DFT results

amorphous InGaZnO4 (cooled at 270 K/ps), O atom (neighbours Ga at 1.83 Å (which has 4 O), Zn at 1.83 Å (3 O), Zn at 1.94 Å (4 O); 2.72 Å from the defect) at an O vacancy holding one H (charge -1; as H on metal; the missing O was bonded to 1 In, 1 Ga and 2 Zn; nearest metals Ga at 1.9 Å, Zn at 2.4 Å, Zn at 2.5 Å, In at 2.9 Å and Ga at 3.4 Å)
functional: r2SCAN ΔSCF
remark: not checked against measurements; a learned potential made the glass; it may ionize in a larger cell; metals trap two of the electrons, and in HSE06 such forms are almost never as stable as charge +1; without the cell's charged background, about 0.2 eV higher per unit of positive charge
ΔBE(O 1s) relative to the O mean in the defect-free film: 0.46 eV